Simulation summary

| Compound | Symmetry | Case | Theory | Remark | Result |
|---|---|---|---|---|---|
| SiO2(0001) α-quartz slab, initially clean with siloxane termination, following replacement of oxygen by chlorine (2.8 O nm⁻², 2 Cl for each) | - | 1.44 nm² cell | r2SCAN+rVV10 | a rebuilt layer, which a real surface needn't reach; from a provisional projection | mean ICOHP of the intact back bonds to O before the modification (surface Si bonded to 1 Cl of the added atoms) -9.11 eV; mean ICOHP of the intact back bonds to O after the modification (surface Si bonded to 1 Cl of the added atoms) -8.84 eV |
| CH3C adsorbed on Si-terminated hexagonal MoSi2(10-11) | - | - | rev-vdW-DF2 | this method missed its lab check | formation energy (against CH4(g) and H2(g)) 1.63 eV |
| gas-phase ion-pair formation e⁻ + ZnCp → Zn⁺ + Cp⁻ + e⁻ | - | - | r2SCAN-D4//ωB97X-D3(BJ) | not checked against measurements | thermochemical threshold energy at 0 K 8.51 eV |
| TaSi2 | P6222, hexagonal | tungsten diffusion via vacancies, on Ta's site, paired with a vacancy of Ta | r²SCAN | - | Bader charge of W (in the lowest state) 0.17 e; magnetic moment of W (in the lowest state) 0.0 μB; relaxation volume (in the lowest state) -7.8 Å³; shortest W-Si distance (in the lowest state) 2.56 Å; shortest W-Ta distance (in the lowest state) 3.22 Å |
| gas-phase dissociative electron attachment e⁻ + Ta(NtBu) → Ta + NtBu⁻ | - | - | PBE0-D3(BJ)//ωB97X-D3(BJ) | not checked against measurements; an atom's spin-orbit lowering may be too small | thermochemical threshold energy at 0 K 5.48 eV |
| H⁺ fragment ion production via e⁻ + ZnH(CF3) → Zn(CF3) + H⁺ + 2e⁻ in the gas phase | - | - | r2SCAN-D4//ωB97X-D3(BJ) | not checked against measurements | thermochemical threshold energy at 0 K 16.85 eV |
| InGaZnO4 | P2/m, monoclinic | pair made of a fluorine substitutional on oxygen and a fluorine interstitial defect, Ga and Zn ordered in rows, charge +1, spin 1/2, on the O site with 2 Ga and 2 Zn at a mean 1.99 Å, about C1 symmetry, nucleus: O with 1 Ga at 1.90 Å and 2 Zn at 2.00 to 2.02 Å, 2.29 Å from the atom with the most spin | HSE06 | - | principal ¹⁷O hyperfine value (smallest in size) 3.51 MHz; principal ¹⁷O hyperfine value (middle in size) 4.05 MHz; principal ¹⁷O hyperfine value (largest in size) -219 MHz; core-polarization part of the isotropic ¹⁷O hyperfine coupling 64.0 MHz |
| the reaction Al(N(CH3)2)2(MeCp)* → Al(N(CH3)2)(MeCp)* + N(CH3)2* on Al/Sc-terminated Al3Sc(111) | - | - | optB88-vdW//rev-vdW-DF2 | the same calculation in rev-vdW-DF2 missed its lab check | activation barrier from the adsorbed reactant 0.63 eV; energy of the transition state relative to the gas-phase reactant -1.67 eV |